Simulation summary

With DFT (r2SCAN), we obtain for Si2 Ti3 (P4/mbm) a G of 113 GPa and an elastic modulus of 271 GPa.
Calculations on N14 Re7 Zr2 (C222₁) with DFT (r2SCAN) yield a G of 138 GPa and an elastic modulus of 345 GPa.